{"formula": "Mg2Si3O8", "sg": "C2/m", "xc": "DFT (r2SCAN)", "magnetic moment per atom [μ_B/atom]": 0.00}
{"formula": "Nb7C6", "sg": "C2/m, no. 12", "xc": "DFT (r2SCAN)", "density [g/cc]": 7.64, "ΔE vs. competing phases [meV per atom]": 4, "cohesive energy per atom [eV per atom]": 7.67, "D(E_F) [per eV per atom]": 0.35}
{"formula": "Zr4W3Re5", "sg": "R-3m", "xc": "DFT (PBEsol)", "atomic volume [Å³/atom]": 17.5}
{"formula": "Al5AsP4", "sg": "Cmc21", "case": "(110) surface", "xc": "r2SCAN+rVV10", "E_surf [J m-2]": 1.04}
{"formula": "WN", "sg": "Pm-3m, no. 221", "xc": "DFT (r2SCAN)", "calculated E_gap [eV]": 0.00}
{"formula": "Sn2Ir3O10", "sg": "Cmmm", "xc": "DFT (r2SCAN)", "bulk elastic modulus [GPa]": 253}
{"formula": "BaCd17Zn18Se36", "sg": "I-42m, no. 121", "xc": "HSEsol", "atomic volume [Å³/atom]": 25.4}
{"formula": "CsNdTe2(10-14) surface", "sg": "R-3m, no. 166", "xc": "band alignment in G0W0 (on r2SCAN's bands)", "remark": "4f levels left out", "quasiparticle ionisation energy (IE) from G_0W_0 [eV]": 5.36, "electron affinity χ of the lowest-energy surface from G_0W_0 [eV]": 2.86}
{"formula": "AgAlSi3O8", "sg": "P-1, no. 2", "xc": "hybrid DFT (HSE06)", "atomic volume [Å³/atom]": 13.3}
{"formula": "MgNiSi", "sg": "Pnma, no. 62", "xc": "DFT (r2SCAN)", "magnetic moment per atom [μ_B/atom]": 0.00}
{"formula": "Ta8C7", "sg": "P-3m1, no. 164", "xc": "DFT (r2SCAN)", "magnetic moment per atom [μ_B/atom]": 0.00}
{"formula": "antiperovskite Mg3AsN", "sg": "Pm-3m", "xc": "DFT (r2SCAN)", "atomic volume [Å³/atom]": 14.8}